a-SiO2 with 1.4 free OH/nm², one impact of a neutral 25 eV Xe atom, incidence along the surface normal, impact parameter 0.34 Å with respect to O at 0.6 Å depth and 1.46 Å with respect to Si at 1.2 Å depth, surface temperature 0 K, depth counted downward from the top host atom | r2SCAN molecular dynamics (remark: one trajectory, not a mean; a learned potential made the glass) | nearest-neighbor distance of the projectile at t = 1.3 fs 3.73 Å | nearest-neighbor distance of the projectile at t = 11.8 fs 3.10 Å | nearest-neighbor distance of the projectile at t = 22.3 fs 2.51 Å | nearest-neighbor distance of the projectile at t = 34.3 fs 2.11 Å | nearest-neighbor distance of the projectile at t = 37.3 fs 2.11 Å | nearest-neighbor distance of the projectile at t = 47.8 fs 2.33 Å
pristine monoclinic HfO2(-111), one impact of a neutral 25 eV Xe atom, incidence along the surface normal, impact parameter 0.80 Å with respect to O at 1.2 Å depth and 1.59 Å with respect to Hf at 1.2 Å depth, surface temperature 0 K, depth counted downward from the top host atom | r2SCAN molecular dynamics (remark: one trajectory, not a mean) | nearest-neighbor distance of the projectile at t = 1.3 fs 4.08 Å | nearest-neighbor distance of the projectile at t = 11.6 fs 3.58 Å | nearest-neighbor distance of the projectile at t = 22.3 fs 3.11 Å | nearest-neighbor distance of the projectile at t = 33 fs 2.74 Å | nearest-neighbor distance of the projectile at t = 43.9 fs 2.28 Å | nearest-neighbor distance of the projectile at t = 58 fs 2.12 Å
pristine (100)-oriented Si0.5Ge0.5 surface with p(2×2)-ordered asymmetric dimers, one impact of a neutral 50 eV Ar atom, θ = 55°, impact parameters 1.65 Å to the topmost Ge and 1.99 Å to Ge at 1.5 Å below the top, T = 0 K, depth z positive into the slab from the highest host atom, z < 0 above it | r2SCAN molecular dynamics (remark: one trajectory, not a mean) | nearest-neighbor distance of the projectile at t = 26.7 fs 2.04 Å | nearest-neighbor distance of the projectile at t = 31.1 fs 2.46 Å | nearest-neighbor distance of the projectile at t = 42.9 fs 1.63 Å | nearest-neighbor distance of the projectile at t = 50.1 fs 1.85 Å | nearest-neighbor distance of the projectile at t = 75.9 fs 2.13 Å | nearest-neighbor distance of the projectile at t = 96.2 fs 3.61 Å
uncovered amorphous InGaZnO4 surface, one impact of a neutral 25 eV Ar atom, 0° incidence, aimed 0.1 Å from the midpoint of the widest opening between the uppermost atoms, line of flight 1.13 Å from an O atom lying 1.8 Å beneath the top and 1.83 Å from a Zn atom lying 2.4 Å beneath the top, T_slab = 0 K, depths below the topmost host atom (negative above) | r2SCAN molecular dynamics (remark: one trajectory, not a mean; a learned potential made the glass) | nearest-neighbor distance of the projectile at t = 393.3 fs 3.51 Å
p(2×2) asymmetric-dimer model of clean Si(100), one impact of a neutral 25 eV H atom, θ = 0° from the surface normal, impact parameter b = 1.79 Å (Si, top layer) and 0.84 Å (Si, depth 1.4 Å), T_slab = 0 K, depth = 0 at the topmost host atom, negative above | r2SCAN molecular dynamics (remark: the pseudopotentials make the closest collision's repulsion too low; one trajectory, not a mean) | nearest-neighbor distance of the projectile at t = 60.9 fs 3.07 Å
rearranged form of amorphous Al2O3 with F, one impact of a neutral 50 eV Ar atom, incident along the normal, aimed at a point 0.1 Å from the highest atom, which is F, on a line that passes 0.07 Å from F 1.3 Å above the top and 0.98 Å from Al at the top, slab at 0 K, depths below the host's highest atom, negative above it | r2SCAN molecular dynamics (remark: one trajectory, not a mean; a learned potential made the glass) | nearest-neighbor distance of the projectile at t = 0.8 fs 3.22 Å | nearest-neighbor distance of the projectile at t = 5 fs 2.57 Å | nearest-neighbor distance of the projectile at t = 9.2 fs 1.94 Å | nearest-neighbor distance of the projectile at t = 14.3 fs 1.36 Å | nearest-neighbor distance of the projectile at t = 16.2 fs 1.30 Å | nearest-neighbor distance of the projectile at t = 22.5 fs 1.77 Å
pristine TiN(100), one impact of a neutral 15 eV Ar atom, incidence angle 0° from the normal, aimed 0.1 Å from the highest Ti, line passing an Ti (depth 0.2 Å) at 0.10 Å and an N (depth 2.2 Å) at 0.10 Å, 0 K, depths below the host's topmost atom, negative if above | r2SCAN molecular dynamics (remark: one trajectory, not a mean) | nearest-neighbor distance of the projectile at t = 59.7 fs 2.87 Å | nearest-neighbor distance of the projectile at t = 79.3 fs 3.13 Å | nearest-neighbor distance of the projectile at t = 99 fs 3.12 Å | nearest-neighbor distance of the projectile at t = 115.8 fs 3.34 Å | nearest-neighbor distance of the projectile at t = 132.6 fs 3.82 Å | nearest-neighbor distance of the projectile at t = 152.3 fs 4.66 Å
substrate-free single-layer h-BN, one impact of a neutral 25 eV Ar atom, incident along the normal, aimed at a point 0.1 Å from the middle of the widest gap between the top atoms, on a line that passes 1.35 Å from N at the top and 1.38 Å from B at the top, slab at 0 K, depths below the host's highest atom, negative above it | r2SCAN molecular dynamics (remark: one trajectory, not a mean) | nearest-neighbor distance of the projectile at t = 1.2 fs 3.49 Å | nearest-neighbor distance of the projectile at t = 7.1 fs 2.90 Å | nearest-neighbor distance of the projectile at t = 13 fs 2.37 Å | nearest-neighbor distance of the projectile at t = 20.6 fs 1.93 Å | nearest-neighbor distance of the projectile at t = 22 fs 1.89 Å | nearest-neighbor distance of the projectile at t = 49.1 fs 2.58 Å